First-principles data

La3NiRh2In2Sn [Amm2]
functional: DFT-r2SCAN
L*: 79
CIELAB a* (+ red, − green): 0.00
b*: 4
C* (CIELAB color): 4